1. Nb3VCo2Si4 (space group C2): GGA-PBEsol lowest optical-branch frequency at the BZ center (negative for an imaginary mode) 116.7 cm⁻¹
2. MnO3Cl (space group Cmc21), at 4 GPa: LDA volume per atom 12.9 Å³ per atom
3. monoclinic Rh₂MnTeO₈ (space group P2/m, monoclinic): PBEsol+DMFT max. long-lived d moment (PM state) 2.997 Bohr magnetons, largest equal-time local magnetic moment of any d shell 3.161 Bohr magnetons
4. trigonal Sn₄VS₈Se₂ (space group P3m1, trigonal): r2SCAN+rVV10 volume per atom 22.7 Å³ per atom
5. orthorhombic In₃Ag₁₃ (space group Amm2, orthorhombic), ε_[100] = -1%, uniaxial: r²SCAN near-Fermi-level density of states (DOS, window half-width ≈ 0.4 eV) 0.285 states/eV per atom, strain energy 0.276 meV atom⁻¹, uniaxial stress (+ tensile, − compressive) -0.483 GPa
6. orthorhombic NiPd₄Co₃ (space group Pmm2, orthorhombic): EAM (force field) bulk modulus B0 172 GPa
7. orthorhombic Ti₂ZrCr₂CP₄ (space group Imm2, orthorhombic): HSE06 computed Eg 0.00 eV
8. orthorhombic AlZn₄Ca₂Si₃ (space group C222, orthorhombic): optB86b-vdW (remark: doubtful: it includes the strain energy of another functional's geometry) enthalpy of formation -0.24 eV atom⁻¹
9. Li2CdSiTe4 (space group P1): SevenNet-0 (machine-learned potential) volume per atom 30.4 Å³ per atom
10. AlSiO3 (space group P-31m), +1% biaxial strain in the (0001) plane: GW (G0W0 from r2SCAN) computed smallest valence-to-conduction band gap at the same k-point 8.414 eV
11. monoclinic Pt₃Co₇Fe₂ (space group Cm, monoclinic), ε_biax = -3% in the (001) plane: EAM (force field) volume per atom 11.5 Å³ per atom
12. monoclinic Ti₂ZrPb₃O₉ (space group Pm, monoclinic): HSE06 computed smallest valence-to-conduction band gap at the same k-point 3.545 eV
13. tetragonal tricesium hexafluoroaluminate (space group I4/m, tetragonal): rev-vdW-DF2 (remark: doubtful: it includes the strain energy of another functional's geometry) enthalpy of formation -3.25 eV atom⁻¹
14. tetragonal IrTa₄ (space group I4/m, tetragonal): HSE06 near-Fermi-level density of states (DOS, window half-width ≈ 0.2 eV) 0.446 states/eV per atom
15. ScCoZn (space group Imma), +1% biaxial strain in the (100) plane: r²SCAN volume per atom 14.8 Å³ per atom
16. monoclinic Ta₄GaIn₃O₁₆ (space group C2, monoclinic): HSE06 volume per atom 11.7 Å³ per atom
17. rhombohedral C₃Ge₃Si₂ (space group R3m, rhombohedral): vdW-DF (remark: doubtful: it includes the strain energy of another functional's geometry) enthalpy of formation 1.00 eV atom⁻¹
18. Nb2CoTa5 (space group Imm2): GGA-PBEsol volume per atom 16.7 Å³ per atom
19. Hg3Zn2Te5 (space group R3m): Stillinger-Weber (force field) volume per atom 31.4 Å³ per atom
20. hexagonal SnNi₂Zr (space group P6₃/mmc, hexagonal): GGA-PBEsol enthalpy of formation -0.58 eV atom⁻¹
21. C14H4S12 (space group P-1), -1% biaxial strain in the (001) plane: DD-r2SCANH computed smallest valence-to-conduction band gap at the same k-point 2.694 eV
22. orthorhombic Ir₄Nb₃HfCa₂ (space group C222, orthorhombic), pressurized to 6 GPa: MGGAC computed Eg 0.00 eV
23. cubic InCd₃ (space group Pm3̄m, cubic): r²SCAN (remark: without LO-TO splitting) highest Γ-point phonon frequency 118 cm⁻¹
24. MnB2 (space group P6/mmm): PBEsol+DMFT max. long-lived d moment (PM state) 1.573 Bohr magnetons, largest equal-time local magnetic moment of any d shell 2.338 Bohr magnetons